PBEsol on r²SCAN geometries predicts that one impact of a neutral 4 eV Xe atom on bare Pt(111) (incident at 45° from the normal, on a line that passes 1.61 Å from Pt at the top and 1.20 Å from Pt at the top, slab at 0 K, at the moment of the greatest force on the projectile) (remark: not checked against measurements; one trajectory, not a mean) has a potential energy (relative to the slab at rest and the projectile far away) of 0.80 eV.